Formula & Symmetry & Method & Electron effective mass [m_e] \\
\hline
CsMnBr3 & Pm-3m & GAM & 0.85 \\